Computed values

HSE predicts that Ni on B's site in BN (F-43m) (charge 0, spin 3/2, about Td symmetry, nucleus: B with 4 N at 1.55 to 1.56 Å, 5.12 Å from the atom with the most spin, mean of 12 alike) has an e²qQ/h for ¹¹B of 0.09 MHz, a Voronoi spin population of the atom of 0.001 electrons and a p-projected spin magnetization within the atom's PAW sphere of 0.001 electrons.